Simulation summary

amorphous In-Ga-Zn-O (In:Ga:Zn = 1:1:2), O atom (neighbours Ga at 1.82 Å (which has 4 O), Ga at 1.86 Å (4 O), Zn at 2.03 Å (4 O)), no defects, quench #5, broadening = 1 eV, energy calibrated to expt. ZnO peak
functional: r2SCAN with a full core hole
remark: such values missed their lab check; a learned potential made the glass
O K-edge XANES onset energy at σ = 0.25 Mb: 532.79 eV
centroid energy of the O K-edge absorption spectrum between 528 and 548 eV: 538.54 eV
O K-edge XANES peak energy (peak 1 of 2): 535.6 eV
O K-edge NEXAFS peak energy (2nd peak out of 2): 546.5 eV

low-density amorphous structure of InGaZnO4 at 4.75 grams per cubic centimetre, O atom (of a hydroxyl; neighbours In at 2.24 Å (which has 6 O), In at 2.25 Å (6 O), In at 2.25 Å (5 O); H at 0.977 Å; 0.98 Å from the defect) at interstitial H (charge +1; as a hydroxyl; nearest metals In at 2.8 Å, In at 2.8 Å, Ga at 2.8 Å, In at 2.9 Å and Ga at 2.9 Å), broadened by 1 eV, energy scale aligned to the experimental peak of ZnO
functional: LAK with a full core hole on r2SCAN geometries
remark: such values missed their lab check; a learned potential made the glass
O K-edge XANES onset energy at σ = 0.25 Mb: 533.57 eV
centroid energy of the O K-edge absorption spectrum between 528 and 548 eV: 539.05 eV
O K-edge XANES peak energy (peak 1 of 2): 535.9 eV
O K-edge NEXAFS peak energy (2nd peak out of 2): 538.6 eV